{"formula": "Bi3SbTe6", "sg": "Cm, monoclinic", "xc": "PBE+D3(BJ)", "minimum first-shell distance around Bi [Å]": 3.055, "longest Bi bond length in the first coordination shell [Å]": 3.241}
{"formula": "BiAlO3", "sg": "R3m", "case": "+2.4% biaxial strain in the (0001) plane, other dimensions held", "xc": "r²SCAN", "remark": "doubtful", "minimum first-shell distance around Bi [Å]": 2.239, "longest Bi bond length in the first coordination shell [Å]": 2.239}
{"formula": "Bi2Se3O10", "sg": "C2/c", "xc": "GGA-PBE", "minimum first-shell distance around Bi [Å]": 2.238, "longest Bi bond length in the first coordination shell [Å]": 2.301}
{"formula": "kyawthuite (BiSbO4)", "xc": "GGA-PBEsol", "minimum first-shell distance around Bi [Å]": 2.173, "longest Bi bond length in the first coordination shell [Å]": 2.311}
{"formula": "Mg10GeBi", "sg": "C2, monoclinic", "xc": "GGA-PBE", "minimum first-shell distance around Bi [Å]": 3.201, "longest Bi bond length in the first coordination shell [Å]": 3.286}
{"formula": "beta-BiI", "sg": "C2/m, monoclinic", "xc": "r²SCAN+D3(BJ)", "minimum first-shell distance around Bi [Å]": 3.029, "longest Bi bond length in the first coordination shell [Å]": 3.124}
{"formula": "Ni3Sn2Bi2 intermetallic", "sg": "Cm, monoclinic", "xc": "GGA-PBEsol", "minimum first-shell distance around Bi [Å]": 2.644, "longest Bi bond length in the first coordination shell [Å]": 2.807}